Computed values

[r2SCAN+U] Li3CoO4 (Pmn21): net magnetization = 0.00 μB per atom
[DFT-r2SCAN] LiAg₃ZnAl (I4/mmm): net magnetization = 0.00 μB per atom
[DFT-r2SCAN] Y₂AlGe₃ (Pnma): net magnetization = 0.00 μB per atom
[DFT-PBE] CuCrO2 (R-3m): net magnetization = 0.00 μB per atom
[DFT-r2SCAN] Nb2RuP3 (R32): net magnetization = 0.00 μB per atom
[r2SCANh] LuCd2TaO6 (C2/m): net magnetization = 0.00 μB per atom
[DFT-PBE] Cu3Be7B2 (R3m): net magnetization = 0.00 μB per atom
[DFT-r2SCAN] U2Co2Sn (P4/mbm): net magnetization = 0.60 μB per atom